First-principles data

According to rev-vdW-DF2, CH<sub>3</sub>N(CH<sub>2</sub>)CH<sub>2</sub> on the θ-CuAl<sub>2</sub>(101) surface terminated by Al and Cu has a shortest bond from adsorbate C to surface Cu of 2.02 Å, a shortest bond from adsorbate C to surface Al of 2.06 Å, a shortest bond from adsorbate N to surface Al of 1.98 Å and a longest C-N bond length within the adsorbate of 1.50 Å.